Simulation summary

[DFT-PBEsol] Pd₂GeSi(100) slab [No. 31], t_film = 5.2 Å: work function Φ = 4.59 eV
[DFT-PBEsol] HfSe [P-6m2], (11-20) surface, 3.5 Å film: electronic density of states near the Fermi level (within about 0.2 eV) = 1.293 states/eV per atom
[PBE+D3(BJ)] Sc2Sb2S3Te3 [Cm], sheet, 1 layer: energy of cleavage = 0.36 J/m²
[DFT-HSE06] LiH (lithium hydride) [No. 139], Pb_Li defect, (001)-oriented, in-plane biaxial strain of -1%, 1 of 27 sites doped (remark: doubtful): total spin moment per cell = 0.250 Bohr magnetons, largest on-site spin moment = 0.061 Bohr magnetons
[DFT-PBE] R8 germanium, Si_Ge defect (site 1 of 2), sublattice concentration 1/32: electronic density of states near the Fermi level (within about 0.4 eV) = 0.167 states/eV per atom
[rev-vdW-DF2] GeBiSbTe₄ [No. 160], nanosheet, 1 ML (remark: doubtful): ionisation energy = 5.43 eV
[DFT-PBEsol] HfTa₂Ge₆(001) slab [No. 21], t_film = 6.8 Å: electronic density of states near the Fermi level (within about 0.2 eV) = 0.879 states/eV per atom
[r2SCAN0] Pb₄S₂SeTe(112̄0) slab [No. 160], t_film = 11.0 Å: ionisation energy = 5.40 eV
[DFT-r2SCAN] NbNi₃(100) slab [No. 59], t_film = 4.2 Å: work function Φ = 4.80 eV
[MACE-MPA-0 (machine-learned potential)] Hf₂ZrSnO₈ [No. 121]: volume per atom = 11.6 A^3/atom
[DFT-r2SCAN] PdIn₂, (010)-oriented slab, ~7 Å thick ({100} of the parent tetragonal lattice), outermost In replaced by Ga (remark: doubtful): electronic density of states near the Fermi level (within about 0.2 eV) = 0.361 states/eV per atom
[WC] K₂Au₈SnGe₃ [No. 42]: electronic density of states near the Fermi level (within about 0.4 eV) = 0.322 states/eV per atom
[DFT-PBEsol] AuAlGa [No. 216]: c44 = 40.24 GPa, Poisson's ratio (Voigt–Reuss–Hill average) = 0.375, polycrystalline longitudinal sound velocity = 4.023 km/s, shear sound speed (polycrystalline) = 1.800 km/s, θ_D from the mean sound velocity = 230.0 K
[DFT (LDA)] MgCd₃Zn₂Te₆ [No. 156], Bi_Te defect (site 6 of 6), sublattice concentration 1/18 (remark: doubtful: the moment doesn't fit the electron count, so bands are partly filled on this k-mesh): total spin moment per cell = 0.555 Bohr magnetons, largest on-site spin moment = 0.254 Bohr magnetons
[DFT-PBEsol] Si₄C₃Ge [No. 38], As_Ge defect, sublattice concentration 1/4: substitutional energy = -0.66 eV
[DFT-PBE] HfTiO4 [Pmma], (100) surface, 3.9 Å film: theoretical band gap E_g = 2.72 eV; vs observed: HfTiO4 (orthorhombic, Pbcn): optical gap = 3.42 eV (film, annealed, indirect allowed transition, XPS Hf:Ti 0.38:0.62, optical absorption)